According to r2SCAN+rVV10, a Si dangling bond (backed by three Si, a centre of the Pb family) near the interface of HfO₂/SiO₂/Si(110) (0.8 Å into the Si from interface 4, the lower (110) face of Si against SiO2, total charge 0, reaction: Si• + H2 → Si-H + H) (remark: one path at one site in one model; the released atom ends up bonded, not free; the same calculation in HSE06 missed its lab check) has a relative energy of the initial state (zero: separated neutral dangling bond and H₂ gas molecule) of 0.15 eV, an energy of the transition state with respect to the neutral dangling bond plus free H₂ of 0.69 eV and an energy of the reaction-path end point relative to the neutral dangling bond and H₂ at infinite separation of 0.13 eV.
According to LC-ωPBE, a Ge dangling bond (backed by three Ge) near the interface of GeO2 on Ge(111) (0.9 Å into the Ge from interface 2, total charge 0, reaction: Ge• + H2 → Ge-H + H) (remark: one path at one site in one model; the released atom ends up bonded, not free; not checked against measurements) has a relative energy of the initial state (zero: separated neutral dangling bond and H₂ gas molecule) of 0.14 eV, an energy of the transition state with respect to the neutral dangling bond plus free H₂ of 1.41 eV and an energy of the reaction-path end point relative to the neutral dangling bond and H₂ at infinite separation of 0.61 eV.